CdMn2O3 [Immm]; G0W0 from HSE06; minimum spin-conserving direct band gap (HSE06+G0W0): 2.19 eV; spin splitting of the conduction band edge (HSE06+G0W0): 0.00 eV; G₀W₀(HSE06) fundamental gap: 2.01 eV; valence band edge spin splitting (HSE06+G0W0): 0.00 eV
α-PbCl2-type manganese(II) fluoride; G0W0 from HSE06; minimum spin-conserving direct band gap (HSE06+G0W0): 7.65 eV; spin splitting of the conduction band edge (HSE06+G0W0): 0.00 eV; G₀W₀(HSE06) fundamental gap: 7.65 eV; valence band edge spin splitting (HSE06+G0W0): 0.00 eV; vs expt.: MnF2 (rutile, P42/mnm): band gap = 9.0 eV
O3-potassium chromium disulfide; G0W0 from HSE06; minimum spin-conserving direct band gap (HSE06+G0W0): 3.55 eV; spin splitting of the conduction band edge (HSE06+G0W0): 0.32 eV; G₀W₀(HSE06) fundamental gap: 3.32 eV; valence band edge spin splitting (HSE06+G0W0): 0.16 eV
manganese(III) fluoride (MnF3) [C2/c]; G0W0 from HSE06; minimum spin-conserving direct band gap (HSE06+G0W0): 4.12 eV; spin splitting of the conduction band edge (HSE06+G0W0): 2.37 eV; G₀W₀(HSE06) fundamental gap: 4.12 eV; valence band edge spin splitting (HSE06+G0W0): 3.32 eV
CaIrO3-type NaCoF3; G0W0 from HSE06; minimum spin-conserving direct band gap (HSE06+G0W0): 7.75 eV; spin splitting of the conduction band edge (HSE06+G0W0): 0.00 eV; G₀W₀(HSE06) fundamental gap: 7.63 eV; valence band edge spin splitting (HSE06+G0W0): 0.00 eV
MgCoFe4O8 [R3m]; G0W0 from HSE06; minimum spin-conserving direct band gap (HSE06+G0W0): 3.16 eV; spin splitting of the conduction band edge (HSE06+G0W0): 0.47 eV; G₀W₀(HSE06) fundamental gap: 2.69 eV; valence band edge spin splitting (HSE06+G0W0): 1.02 eV
LiV3O6 [P1]; G0W0 from HSE06; minimum spin-conserving direct band gap (HSE06+G0W0): 2.00 eV; spin splitting of the conduction band edge (HSE06+G0W0): 0.63 eV; G₀W₀(HSE06) fundamental gap: 1.90 eV; valence band edge spin splitting (HSE06+G0W0): 2.65 eV
rutile-type nickel fluoride; G0W0 from HSE06; minimum spin-conserving direct band gap (HSE06+G0W0): 8.21 eV; spin splitting of the conduction band edge (HSE06+G0W0): 0.00 eV; G₀W₀(HSE06) fundamental gap: 8.12 eV; valence band edge spin splitting (HSE06+G0W0): 0.00 eV; vs expt.: band gap = 9.0 eV